Calculated properties

KAuPo2 (#127)
functional: r2SCAN, of the electrons alone, at long wavelengths
optical anisotropy Δn: 1.703
refr. index: 3.580

InBrF2 (#12)
functional: r2SCAN, of the electrons alone
optical anisotropy Δn: 0.168
refr. index: 1.665

Mg2Os(CN)6 (#162)
functional: r2SCAN, of the electrons alone, at long wavelengths
optical anisotropy Δn: 0.175
refr. index: 1.838

AcAgTe2 (#113)
functional: r2SCAN, of the electrons alone, at long wavelengths
optical anisotropy Δn: 0.181
refr. index: 2.751

alpha-LiAlGeO4
functional: r2SCAN, of the electrons alone, at long wavelengths
optical anisotropy Δn: 0.018
refr. index: 1.636

ordered Na0.2Li0.8I (#36)
functional: r2SCAN, of the electrons alone, at long wavelengths
optical anisotropy Δn: 0.016
refr. index: 1.721

Na3AgBr4 (#221)
functional: r2SCAN, of the electrons alone, at long wavelengths
optical anisotropy Δn: 0.000
refr. index: 1.836

Mg3BN3 (P4/mmm)
functional: r2SCAN, of the electrons alone
optical anisotropy Δn: 0.199
refr. index: 2.161

ZrO(C4O4) (#1)
functional: r2SCAN, of the electrons alone, at long wavelengths
optical anisotropy Δn: 0.449
refr. index: 1.955

ScGa2AsO6 (P-3)
functional: r2SCAN, of the electrons alone, at long wavelengths
optical anisotropy Δn: 0.133
refr. index: 1.977

TlPb2SbTe4 (#65)
functional: r2SCAN, of the electrons alone
optical anisotropy Δn: 0.104
refr. index: 5.183

Tl2Se2S (Cmc21)
functional: r2SCAN, of the electrons alone, at long wavelengths
optical anisotropy Δn: 0.344
refr. index: 3.187